compound & symmetry & system & theory & remark & result \\
\hline
(11-20)-oriented BiZnHgBr surface & P3m1, No. 156 & 9.4-Å-thick slab & GGA-PBEsol & doubtful: it includes the strain energy of another functional's geometry & surface energy 0.17 J/m² \\
NaTl-type GaLi & - & neutral Ga-on-Li antisite defect, simulation box of 32 atoms & GGA-PBEsol & - & density of states within about 0.4 eV of the Fermi level 0.206 states/eV per atom \\
YCBr & C2/m, No. 12 & two-dimensional crystal, layer number N = 1 & vdW-DF-cx & - & work function 4.67 eV \\
AuCu3-type YSn3 & Pm-3m & Hf substituting for Y, 25% Hf & DFT-LDA & doubtful & density of states within about 0.4 eV of the Fermi level 0.518 states/eV per atom \\
(100)-oriented Ga3Fe surface & P42/mnm, No. 136 & 12.4-Å-thick slab & GGA-PBE & doubtful & work function 4.23 eV \\
V2TiHfO8 & Cmm2, No. 35 & neutral vanadium vacancy (site 1 of 2), simulation box of 24 atoms & GGA-PBEsol & doubtful & largest spin moment on one atom 0.003 μB \\
HfZrO4 & Pmn21 & Sc substituting for Zr, 1 in 4 & r²SCAN & - & substitution energy 2.75 eV \\
NbTi2TaO8 & Pmmm, No. 47 & - & r²SCAN & - & density 6.138 g/cm³; mean distance to the nearest neighbour 1.997 Å; lattice constant a 3.019 Å; lattice constant b 6.614 Å; lattice constant c 6.740 Å; mean distance from Nb to its 6 nearest neighbours 2.033 Å \\
ZrO2 & Pca21 & (100) surface, 8.0 Å film & GGA-PBE & doubtful: the cells may differ in a second way, such as a distortion that only some of them made, so their differences needn't come from the stated change & ionization potential 7.12 eV \\
In2PSb & P3m1, No. 156 & ε_biaxial = +0.5%, strain plane (0001) & DFT-LDA & - & density of states within about 0.4 eV of the Fermi level 0.071 states/eV per atom \\
Na5CuSb2 & R-3m & - & SevenNet-0 (machine-learned potential) & - & formation energy -0.35 eV per atom \\
SnTiSSe3 & Pm, No. 6 & two-dimensional crystal, layer count 3 & PBE+D3(BJ) & - & density of states within about 0.2 eV of the Fermi level 0.222 states/eV per atom \\
Ge7Si3 & Cm, No. 8 & - & GGA-PBE & - & lattice constant a 6.950 Å; lattice constant b 4.015 Å; lattice constant c 16.50 Å \\
diamond-cubic Ge & Fd-3m & (111) surface, 6.7 Å film, hydrogen-capped & GGA-PBEsol & - & electron affinity 4.14 eV \\
FeNiB2 & Pmn21 & S substituting for B (next to 2 B, 3 Fe and 4 Ni), 1 in 16 & GGA-PBE & - & lattice constant a 3.066 Å; lattice constant b 5.391 Å; lattice constant c 3.950 Å; mean distance from the doped site to its 9 nearest neighbours 2.171 Å; change in volume per atom 3.191 % \\
Zr2Fe & I4/mcm & (101) surface, 8.3 Å film & GGA-PBEsol & - & density of states within about 0.2 eV of the Fermi level 1.279 states/eV per atom \\